DFT results

formula & case & method & remark & rising-edge energy at 0.25 Mb in the O K-edge absorption spectrum [eV] & center of gravity of the O K-edge absorption from 528 to 548 eV [eV] & E_peak (O K-edge XAS, peak 1 of 2) [eV] & energy position of oxygen K-edge XANES peak 2 of 2 [eV] \\
\hline
InGaZnO4 in the amorphous phase & O atom (neighbours Ga at 1.82 Å (which has 4 O), Zn at 1.97 Å (3 O), In at 2.09 Å (5 O); 2.41 Å from the defect) at an O vacancy (charge 0; the missing O was bonded to 1 In, 1 Ga and 1 Zn; nearest metals Zn at 1.7 Å, Ga at 1.7 Å, In at 2.5 Å, Ga at 2.6 Å and In at 2.9 Å), spectral broadening 1 eV, measured ZnO peak used as the energy calibration standard & LAK with a full core hole on r²SCAN geometries & such values missed their lab check; a learned potential made the glass; includes a lasting rearrangement of the glass & 531.97 & 538.50 & 534.7 & 545.9 \\